vapor-phase ligand metathesis of PtF<sub>6</sub> with Ga(CH<sub>3</sub>)<sub>3</sub> giving Pt(CH<sub>3</sub>)F<sub>5</sub> and Ga(CH<sub>3</sub>)<sub>2</sub>F; PBE0-D3(BJ)//ωB97X-D3(BJ) (remark: not checked against measurements; a species has a lower, rearranged form; strong spin-orbit coupling is left out; a species is a high-lying triplet, not what would really form); enthalpy of reaction at 298 K -225.0 kJ/mol
the gas-phase protolysis Sn(CH3O)3Cl + CH3OH → Sn(CH3O)4 + HCl; ωB97M-V//ωB97X-D3(BJ); enthalpy of reaction at 298 K 64.5 kJ/mol; reaction Gibbs energy Δ<sub>r</sub>G at 100 °C and 1 bar 70.3 kJ/mol; reaction Gibbs energy Δ<sub>r</sub>G at 200 °C and 1 bar 72.6 kJ/mol; reaction Gibbs energy Δ<sub>r</sub>G at 300 °C and 1 bar 74.9 kJ/mol; reaction Gibbs energy Δ<sub>r</sub>G at 400 °C and 1 bar 77.3 kJ/mol
gas-phase ligand exchange Ir(acac)3 + BH3 → IrH(acac)2 + BH2OC(CH3)(CHC(CH3)(O)), acac: acetylacetonate; r²SCAN-D4//ωB97X-D3(BJ) (remark: not checked against measurements); enthalpy of reaction at 298 K -93.9 kJ/mol
gas-phase reaction IrF<sub>6</sub> + CH<sub>3</sub>CH<sub>2</sub>OH → Ir(CH<sub>3</sub>CH<sub>2</sub>O)F<sub>5</sub> + HF; r²SCAN-D4//ωB97X-D3(BJ) (remark: the same calculation in ωB97M-V missed its lab check on transition metals' reaction enthalpies; strong spin-orbit coupling is left out); enthalpy of reaction at 298 K -64.3 kJ/mol